Crystal; Case; Functional; Result
O2 on C(100)-(2×1):H with one H per dimer carbon; molecular adsorption, coverage 0.99 nm⁻²; r2SCAN+rVV10; "shortest nonbonded O···H distance between adsorbate O and surface H 2.72 Å; largest change in O-O bond length on adsorption 0.002 Å"
EtOH adsorbed on Si(111), with one CH3 on each top Si atom; molecular adsorption, coverage 0.87 nm⁻²; r2SCAN+rVV10; shortest nonbonded O···H distance between adsorbate O and surface H 2.59 Å